clean AlN(10-10), surface Al atom (bonded to H and 3 N; 0.1 Å above the adsorbate-free surface's top heavy atom) beside reacted SiH4 (split into SiH3 (on N) and H (on Al)), surface coverage 1.08 nm⁻²
functional: r²SCAN on r²SCAN+rVV10 geometries
remark: other products may be lower
net Bader charge of the aluminum atom in the ground state: 2.36 e
atoms-in-molecules (AIM) charge on Al with the core vacancy present and its charge counted: 2.54 e

α-Al2O3 (R-3c), Ga on Al's site next to a vacancy of O, charge +2, atom: Al with 5 O at 1.78 to 1.93 Å, 2.2 Å from the defect
functional: r2SCAN meta-GGA
net Bader charge on Al in the ground state: 2.49 e
change in Al Bader charge relative to the perfect crystal: -0.03 e

clean Al(111) surface, surface Al atom (bonded to 9 Al, and to Hf of the adsorbate; level with the adsorbate-free surface's top heavy atom; one of 2 alike) beside intact adsorbed HfCl4, surface coverage 0.91 nm⁻²
functional: r²SCAN on r²SCAN+rVV10 geometries
net Bader charge of the aluminum atom in the ground state: -0.13 e
atoms-in-molecules (AIM) charge on Al with the core vacancy present and its charge counted: -1.57 e

SiC (carborundum) (P6_3mc), substitutional Al on the Si site at the (3,1) single Shockley stacking fault on the (0001) plane, 4H polytype, Zhdanov symbol read towards the Si-terminated face, charge state q = -1
functional: r²SCAN (VASP)
Q_Bader(Al), site nearest the fault plane: 2.3 e
minimum Al–C separation for the site nearest the fault plane: 1.969 Å
off-center displacement of Al at the site closest to the fault plane: 0.00 Å
Bader charge of Al far from the fault: 2.3 e
distance from Al to its nearest C neighbor in the bulk-like region far from the fault: 1.971 Å
distance of the Al atom from its ideal site in the bulk-like region far from the fault: 0.00 Å

Ti3SiC2 (titanium carbosilicide) (P6_3/mmc), Al diffusion via vacancies, Si-site substitutional–vacancy pair, vacancy also on the Si site
functional: r2SCAN meta-GGA
QTAIM charge of Al in the ground-state configuration: -0.26 e
m_Al, lowest-energy state: 0.0 μ_B
defect relaxation volume in the ground state: 3.4 Å3
shortest Al-Ti distance in the lowest-energy state: 2.74 Å
shortest Al-Si distance in the lowest-energy state: 2.94 Å

single Al atom on free-standing monolayer 1H-WS2 with a V_WS3 vacancy complex (one W and three neighbouring S, cut from the upper face), adsorbed from above
functional: r²SCAN+rVV10
Bader charge of Al: 1.97 e
Hirshfeld magnetic moment of Al: 0.06 μ_B
total magnetisation: 1 μ_B
shortest Al–S interatomic distance: 2.27 Å
shortest Al–W interatomic distance: 2.71 Å

WN (tungsten mononitride) (Pm-3m), Al_W
functional: r2SCAN meta-GGA
Bader charge on Al: 2.38 e
μ(Al): 0.0 μ_B
Ω_rel: -2.7 Å3
d_min(Al-N): 2.02 Å

α-cristobalite SiO2(101) with 4.9 single silanols per nm², Al atom (in AlCl; bonded to Cl, and to 2 O and Si of the surface) of reacted AlCl (turned into AlClHO (with OH from the slab, on O and Si)), coverage 0.61 per nm²
functional: r²SCAN on r²SCAN+rVV10 geometries
remark: other products may be lower
net Bader charge of the aluminum atom in the ground state: 2.30 e
atoms-in-molecules (AIM) charge on Al with the core vacancy present and its charge counted: 1.84 e
extra electrons in the adsorbate's Bader volumes with the core hole relative to the ground state (overestimate of charge transfer): 1.25

Nb4N3 (I4/mmm), Al_i diffusion
functional: r2SCAN meta-GGA
QTAIM charge of Al in the ground-state configuration: 0.74 e
m_Al, lowest-energy state: 0.0 μ_B
defect relaxation volume in the ground state: 14.0 Å3
shortest Al-Nb distance in the lowest-energy state: 2.36 Å

monoclinic gallium sesquioxide, Vac_Ga-Al_Ga complex, charge -3, on the Ga site with 4 O at 1.84 to 1.87 Å, atom: Al with 6 O at 1.87 to 1.95 Å, part of the defect
functional: r2SCAN meta-GGA
net Bader charge on Al in the ground state: 2.52 e

Mo (molybdenum) (Im-3m), aluminum on a molybdenum site at a coherent twin boundary (CTB) on (112)
functional: r2SCAN meta-GGA
Q_Bader(Al), site nearest the fault plane: 1.00 e
nearest-neighbor distance of Al on the site nearest the fault plane: 2.753 Å
Bader charge of Al far from the fault: 1.02 e
distance between Al and its closest neighboring atom, far from the fault: 2.754 Å
V_rel (far from the fault): -1.2 Å3

clean RuAl(110), Al atom (in AlCl2; bonded to 2 Cl, and to 2 Ru of the surface) of reacted AlCl3 (split into AlCl2 (on Ru) and Cl (on Al and Ru)), surface coverage 1.00 nm⁻²
functional: r²SCAN on r²SCAN+rVV10 geometries
remark: other products may be lower
net Bader charge of the aluminum atom in the ground state: 2.00 e
atoms-in-molecules (AIM) charge on Al with the core vacancy present and its charge counted: 1.19 e
extra electrons in the adsorbate's Bader volumes with the core hole relative to the ground state (overestimate of charge transfer): 1.61